Simulation summary

transition-state theory on HSE06-D3(BJ)//r2SCAN+rVV10 gives the reaction O-H* + O-GeCl3* → (O)2GeCl2* + HCl (later ligand exchange; following O-H* + GeCl4 → O-GeCl3* + HCl; the grafted Ge is bonded to one O of the surface) on a-SiO<sub>2</sub> with 4.1 OH/nm² (cell cross-section 1.45 nm² parallel to the surface) (remark: r2SCAN+rVV10 missed its lab check on barriers; a higher saddle may lie on the way; one patch of a glass that a learned potential made) a log10 of the rate coefficient for crossing the barrier, in s⁻¹, at 100 °C of -4.1, a log10 of the rate coefficient for crossing the barrier, in s⁻¹, at 200 °C of -0.7, a log10 of the rate coefficient for crossing the barrier, in s⁻¹, at 300 °C of 1.6 and a log10 of the rate coefficient for crossing the barrier, in s⁻¹, at 400 °C of 3.2.
LDA on r2SCAN+rVV10 geometries predicts that a shorted capacitor of tetragonal (P4mm) BaTiO3 (001) between Pt(001) electrodes (17 cation planes thick, ending in TiO2, fcc Pt strained to fit the film, abrupt single-domain model, with Nb in place of all the outermost cations at its top interface, polarized toward the top interface, reached by spontaneous reversal from the opposite polarity) (remark: not checked against measurements; a band edge may be pinned at the Fermi level; carriers spilled into the film in r2SCAN+rVV10, so barriers and fields reflect a pinned band edge, not the interface in the reference capacitor) has a shift of the top interface's electron barrier from the stoichiometric interface's (with the stoichiometric capacitor polarized the opposite way) of 0.22 eV.
optB88-vdW//rev-vdW-DF2 gives AlH(CH<sub>3</sub>)<sub>2</sub> adsorbed on the I-precovered (5.2 nm⁻²), Al/Sc-terminated Al<sub>3</sub>Sc(111) surface (1.16 nm² of surface per periodic cell) (remark: the same calculation in rev-vdW-DF2 missed its lab check on clean surfaces; an adsorbed state may be short-lived) an energy of adsorption (negative = exothermic) of -1.24 eV.
DD-r2SCAN predicts that an interstitial Ni atom in α-aluminium oxide [R-3c] (M<sub>tot</sub> = 1 μ_B at q = +1, M<sub>tot</sub> = 0 μ_B at q = 0) (remark: such values missed their lab check) has a relaxation energy in charge state +1, from the equilibrium geometry of charge state 0 of 2.52 eV and a relaxation energy in charge state 0, from the equilibrium geometry of charge state +1 of 2.04 eV.
r2SCAN+rVV10//rev-vdW-DF2 gives the reaction Ni(CH2CHCH2)(Cp)* → Ni(Cp)* + CH2CHCH2* on Si-terminated NiSi2(111) precovered with 5.2 CH2CHCH2 per nm² (1.15 nm² of surface per periodic cell) (remark: the same calculation in rev-vdW-DF2 missed its lab check on clean surfaces' barriers; the surface itself rearranges; the layer rearranges into a lower form than its reference; the barrier may be too high, as the path starts above the reactants' lowest state; counts from the reactant's rearranged layer; the top may be too high, as its layer is in a higher form than the reactant's; the search may have missed a lower arrangement of the layer; the path may rise further; a lower path may have been missed; only an estimate, as no saddle converged) a barrier height from the adsorbed reactant to the transition state of 3.88 eV.
HSE06 on r2SCAN geometries gives an O atom (bonded to 2 In and 1 Zn; 3.18 Å from the defect) at interstitial H (charge -1; as H on metal; nearest metals Zn at 1.6 Å, Zn at 1.7 Å, In at 3.1 Å, In at 3.4 Å and Zn at 3.4 Å) in amorphous oxide with a metal composition of In:Ga:Zn = 5:1:6 (remark: such values missed their lab check; a learned potential made the glass; usually not the lowest form at this charge; includes a lasting rearrangement of the glass) a ¹⁷O quadrupole coupling C_Q (eQV_zz/h) of 4.56 MHz.
LAK on r2SCAN geometries predicts that CdTe (F-43m) with Cu replacing 3.12% of the Cd atoms (4.5×10²⁰ cm⁻³) (ordered doping with neutral centers, lattice parameters constrained to undoped r2SCAN+rVV10 values, excluding spin-orbit coupling) (remark: not checked against measurements) has a host-core-aligned shift of the valence band maximum (VBM) with doping of 0.136 eV, an unfolded weight at the valence band edge E<sub>v</sub> of 83 %, a copper character of the valence band edge of 15 %, an exchange splitting of the valence band maximum (minority minus majority spin) of 0.013 eV, an energy shift of the bottom of the conduction band on doping, with the cores of the host atoms lined up of 0.021 eV and a spectral weight retained by the conduction band edge of 100 %.
r2SCAN predicts that polar orthorhombic (Pca21) HfO<sub>2</sub> with Y on 6.25% of the cation sites and compensating vacancies on 1.56% of the O sites (lattice-matched to the polar phase's (001) plane under -1% biaxial strain, own minimum-energy orientation, cation disorder from a single Hf<sub>30</sub>Y<sub>2</sub>O<sub>63</sub> SQS) (remark: not checked against measurements) has a relative energy (polar Pca2_1 film = 0) of 0.0 meV per formula unit.